| compound | symmetry | system | theory | Bader charge of Hf (one atom 4.3 Å from the defect's centre) [e] |
|---|---|---|---|---|
| monoclinic HfO2 | P21/c | Al on Hf's site next to Ta on Hf's site, charge 0 | DFT (r2SCAN) | 2.65 |